{"formula": "H-terminated Ge(100)-(2×1) (one H per dimer atom)", "case": "band of the Ge-H stretch of GeH bonded to three Ge (3 modes per cell) at the reacting site before the step Ge-H* + MoO2Cl2 → Ge-MoO2Cl* + HCl, cell area 1.3 nm²", "xc": "PBEsol", "intensity-weighted average harmonic wavenumber [cm^-1]": 1998}
{"formula": "amorphous mixed oxide of indium, gallium and zinc in the atomic proportions 4:1:1", "case": "In atom (with a share of the trapped electrons; neighbours O at 2.10, 2.22, 2.28 and 2.31 Å; nearest metal Ga at 2.90 Å; 1.8 Å from the defect) at an O vacancy (charge 0; the missing O was bonded to 3 In and 1 Ga; nearest metals Ga at 1.5 Å, In at 1.8 Å, In at 2.3 Å, In at 2.8 Å and In at 3.8 Å)", "xc": "LAK ΔSCF on r2SCAN geometries", "remark": "not checked against measurements; a learned potential made the glass", "core-electron binding energy shift ΔCEBE of In 3d from the In mean in the defect-free film [eV]": -0.05}
{"formula": "a-SiO₂ with a surface OH coverage of 4.1 per nm²", "case": "reaction [C2H3O2]* + Ru(PhEt)(Et-chd) → [C2H3O2]Ru(PhEt)* + Et-chd (Ru(PhEt)(Et-chd) = (1-ethyl-1,4-cyclohexadiene)(ethylbenzene)ruthenium) at a full inhibitor layer of acetic acid (bound by AcOH + OH* → C2H3O2* + H2O; 3.4 per nm²), 1.45 nm² supercell", "xc": "r2SCAN+rVV10", "remark": "not checked against measurements; one patch of a glass that a learned potential made; the slab has a lower form", "reaction energy to the fully separated products, referenced to the separated reactants [eV]": 2.31}
{"formula": "gaseous SiEt3", "case": "name: triethylsilicon", "xc": "ωB97M-V//ωB97X-D3(BJ)", "remark": "not checked against measurements", "vertical ionization potential [eV]": 6.89, "adiabatic ionization energy [eV]": 5.84, "EA_v [eV]": 0.40, "first VDE of the corresponding monoanion [eV]": 1.56}
{"formula": "otherwise H-covered Si(110)", "case": "reaction GeH3* → GeH* + H2(g) (elimination from an adsorbed fragment; the group's H leaves with one of its own H atoms) at two bonded surface atoms (Ge-GeH3 and Ge-H), 1.25 nm² cell", "xc": "ωB97M-V//r2SCAN+rVV10", "remark": "not checked against measurements; a higher saddle may lie on the way; the saddle covers only part of the step; the surface rearranged as it relaxed", "forward reaction barrier, Ea,fwd [eV]": 1.89, "reverse barrier from the adsorbed products [eV]": 0.46}
{"formula": "gaseous SbEtCl2", "case": "name: dichloro(ethyl)antimony", "xc": "PBE0-D3(BJ)//ωB97X-D3(BJ)", "remark": "not checked against measurements", "vertical ionization potential [eV]": 9.28, "adiabatic ionization energy [eV]": 8.91, "adiabatic EA [eV]": 1.59, "first VDE of the corresponding monoanion [eV]": 3.19}
{"formula": "gas-phase DEA reaction AsHF₂ + e⁻ → AsF₂ + H⁻", "xc": "PBE0-D3(BJ)//ωB97X-D3(BJ)", "remark": "not checked against measurements", "minimum energy thermochemically required for the reaction at 0 K [eV]": 2.16}
{"formula": "InGaZnO₄ in the amorphous state", "case": "In atom (neighbours O at 2.04, 2.18, 2.18 and 2.22 Å; nearest metal Zn at 2.83 Å; 2.55 Å from the defect) at an O vacancy holding one H (charge 0; as H on metal; the missing O was bonded to 1 In and 3 Zn; nearest metals Zn at 1.7 Å, Zn at 1.9 Å, Zn at 2.6 Å, In at 2.7 Å and Ga at 3.2 Å)", "xc": "HSE06 on r2SCAN geometries", "remark": "not checked against measurements; a learned potential made the glass; this method's Ga and In couplings were 30 to 70% too small in two measured radicals; the isotropic part lacks core polarization; this form is never the stable one in HSE06", "¹¹⁵In hyperfine tensor average (Axx + Ayy + Azz)/3 [MHz]": 1537, "A_min(¹¹⁵In) (hyperfine principal value of smallest magnitude) [MHz]": 1468, "intermediate-magnitude principal value of the ¹¹⁵In hyperfine tensor [MHz]": 1472, "principal value of A(¹¹⁵In) with the largest magnitude [MHz]": 1671}